DFT results

Formula & Symmetry & Case & Theory & Remark & Result \\
\hline
Ca3MgSnTe5 & P3m1 & - & r2SCAN+rVV10 & - & calculated E$_{gap}$ 0.7 eV \\
Hg4P2Se3 & P2221 & - & DFT (r2SCAN) & - & incompressibility 33 GPa \\
ordered Ta$_{2}$SiTe$_{2.5}$S$_{1.5}$ & P1, #1 & - & r2SCAN+rVV10 & - & area-normalized exfoliation energy 19.7 meV/Å² \\
Bi$_{2}$Ru & Pnnm, #58 & (110) face, slab: large & RPBE & - & adsorption energy of atomic hydrogen at the GGA-RPBE level -0.11 eV; adsorption energy of atomic sulfur at the GGA-RPBE level -0.74 eV; hydrogen adsorption energy minus sulfur adsorption energy calculated with the RPBE functional 0.63 eV \\
Ga$_{4}$ZnPt$_{7}$ & P4mm, #99 & (001) face & DFT (r2SCAN) & - & surface energy γ 1.1 J/m2 \\
thallium(III) arsenate (TlAsO$_{4}$) & Cmcm, #63 & - & r2SCAN+rVV10 & - & formation energy from the elements -1.2 eV per atom \\
ThSc$_{8}$N$_{9}$ & I4/mmm, #139 & - & DFT (PBEsol) & - & incompressibility 200 GPa \\
RuSn$_{16}$Ca$_{15}$O$_{48}$ & R3, #146 & - & B3LYP & - & formation energy from the elements -2.3 eV per atom \\
Ba3Sr(O2)4 & Cmmm & - & r2SCAN+rVV10 & - & formation energy from the elements -2.2 eV per atom \\
ZrSm$_{2}$PbO$_{7}$ & Imma, #74 & - & hybrid DFT (HSE06) & 4f levels left out & calculated E$_{g}$ (direct) 3.60 eV \\
Pt$_{7}$YO$_{15}$F & R3, #146 & - & B3LYP & - & net magnetization 0.0 μB/atom \\
Na4Cu6Mg2As4S13 & I-42m & - & hybrid DFT (HSE06) & - & calculated E$_{gap}$ 2.4 eV \\
Pt$_{2}$Pd$_{5}$Fe$_{2}$ & C2/m, #12 & (001) face & DFT (r2SCAN) & - & surface energy γ 1.3 J/m2 \\
Mg2AlB5 & R-3m & (0001) surface & DFT (r2SCAN) & - & WF 4.8 eV \\
Ga$_{3}$Cs$_{3}$C$_{16}$ & P6/mmm, #191 & - & r2SCAN+rVV10 & - & shear modulus of elasticity 49 GPa; elastic modulus 121 GPa \\
Ra2ZnTeO6 & R-3m & - & DFT (r2SCAN) & - & clamped-ion permittivity ε$_{∞}$ computed with the r2SCAN functional 4.04 \\